Simulation summary

According to transition-state theory on rev-vdW-DF2//r2SCAN+rVV10, the reaction RuCp2 → C10H9Ru* + H* (by C-H scission; RuCp2 = bis(cyclopentadienyl)ruthenium) at a full inhibitor layer of butanethiol (bound by BuSH → C4H9S* + ½ H2; 5.7 per nm²) on bare Ru(0001) (1.57 nm² cell, gas at 10 Pa) (remark: not checked against measurements; from a constrained structure, not a true saddle; the final products' energy is unknown; with estimated vibrations) has a log10 of the net turnover frequency in s⁻¹ at 150 °C, neglecting competing reactions of -69.6, a log10 of the net turnover frequency in s⁻¹ at 250 °C, neglecting competing reactions of -56.3 and a log10 of the net turnover frequency in s⁻¹ at 350 °C, neglecting competing reactions of -47.3.
At the ωB97M-V//ωB97X-D3(BJ) level, gaseous FeS2 (name: iron disulfide) (remark: a ground state's spin is unsure; spin-contaminated) shows a S 3p character of the vertically ionized orbital of 96 % and a r_rms (ionized orbital, vertical ionization) of 2.1 Å.
At the r2SCAN + T-matrix and Boltzmann transport level, the point defect Y_Zn in wurtzite ZnO (1E20 defects/cc, defect charge +1, free-carrier scattering off) (remark: this method missed its lab check on dopants that give free carriers; the defect's scattering is probably a little low; the longest shear waves are probably too slow) shows a mode-averaged phonon-defect scattering rate at 0.5 THz with only the interatomic force constants (IFCs) perturbed of 0.66 ns⁻¹ and a mode-averaged phonon-defect scattering rate at 1 THz with only the interatomic force constants (IFCs) perturbed of 9.9 ns⁻¹.
According to ωB97M-V//ωB97X-D3(BJ), gaseous RhCp(CO)(NMe3)⁺ (cation of: carbonyl(cyclopentadienyl)(trimethylamine)rhodium) has a GS spin multiplicity of 2.
According to r2SCAN+rVV10, a single oxygen atom on an unsupported h-BN monolayer missing one boron atom (at its landing site) has a vertical distance from the central plane of the sheet of 0.69 Å, a Bader effective charge of O of -0.34 e, a magnetic moment in the PAW sphere of O of 0.11 μB, a nearest-neighbour O(guest)–N(sheet) separation of 1.45 Å, a maximum displacement of the membrane atoms of 0.72 Å and a net spin magnetic moment μ_s of 1 μB.
At the r2SCAN+rVV10 level, Bi/1T-PtSe2 monolayer with one upper-face Se monovacancy (one Bi atom, no substrate) (landing site when arriving from above, periodic 47-atom sheet) shows a highest occupied eigenvalue aligned to the electrostatic vacuum potential on the atom's side of -5.36 eV and a bottom empty electronic level, measured from the vacuum level on the side where the atom sits of -5.21 eV.
At the optB88-vdW//rev-vdW-DF2 level, an adlayer of CN on silicon-terminated RhSi (011) of MnP prototype (lattice constants b < a < c) (simulation cell of 1.58 nm² in the surface plane) (remark: not checked against measurements; the surface itself rearranges) shows an adlayer formation energy per adsorbate at 7.6 nm⁻², from CH4(g), NH3(g) and H2(g) of 2.55 eV and an adlayer formation energy per adsorbate at 10.7 nm⁻², from CH4(g), NH3(g) and H2(g) of 2.79 eV.
According to HSE06, the point defect Au_Hf in monoclinic HfO2 (spin state with total moment 1 μB for defect charge 0 and 0 μB for defect charge -1) (remark: one charge is never the lowest (negative U); such values missed their lab check) has an energy of the effective phonon mode at charge 0, 1D configuration coordinate for the 0/-1 transition of 27 meV, an energy released on relaxing charge state -1 from the equilibrium geometry of charge state 0 to its own of 1.46 eV, a Huang–Rhys factor on the q = -1 potential energy surface, starting from the q = 0 structure of 43, an energy of the effective phonon mode at charge -1, 1D configuration coordinate for the 0/-1 transition of 30 meV and a PL FWHM (0 K, electron capture, initial charge 0) of 0.58 eV.
At the HSE06 on r2SCAN geometries level, InGaZnO4 (space group R3m) doped with 3.1×10²¹ cm⁻³ Lu on 25% of the In sites (crystalline, Ga and Zn in distinct layers, ordered neutral dopants, lattice constants fixed at pristine r2SCAN values, SOC neglected) (remark: not checked against measurements) shows an Ω_cell × rms electron–dopant matrix element M_kk′ for k and k′ 1.12 Å⁻¹ apart at 2.69 eV from the band edge of 11 eV Å³.
According to HSE06 (partly with r2SCAN force constants) + T-matrix and Boltzmann transport, F on C's site in 4H-SiC (P63mc) (4H polytype, hexagonal (h) C site, charge +3, no free-carrier scattering, 1e20 defects/cm³, averaged over directions) (remark: the same calculation in r2SCAN missed its lab check on dopants that give free carriers; the defect's scattering is probably a little low; rough, as a distortion around the defect is nearly unstable) has a lattice thermal conductivity κ_L at 300 K including only the force-constant perturbation of the defect of 195 W/(m·K).
According to r2SCAN+rVV10, the reaction N-H* + PH2(tBu) → N-PH(tBu)* + H2 (PH2(tBu) = (tert-butyl)phosphine) on a-Si2N2O with mixed termination (1.7 NH2 + 3.4 OH + 3.4 NH per nm²) (lateral cell area: 1.18 nm²) (remark: this method missed its lab check on barriers; its edge-sharing tetrahedra may be unusually reactive; one patch of a glass that a learned potential made; the slab has a lower form) has an E_TS − E_IS, with the adsorbed state as initial state (IS) of 2.36 eV and a transition-state energy relative to the separated reactants of 1.83 eV.
According to r2SCAN, Si3Ge (P-4m2) with Al on 2.08% of the Ge sites (2.5×10²⁰ cm⁻³) (ordered alloy, periodic array of neutral dopants, at the undoped r2SCAN lattice, no spin-orbit coupling) (remark: the same calculation in HSE06 missed its lab check) has a Drude optical mass parallel to c for the rigid valence bands of the undoped host with the same number of holes of 0.314 mₑ and a Drude optical mass transverse to c for the rigid valence bands of the undoped host with the same number of holes of 0.319 mₑ.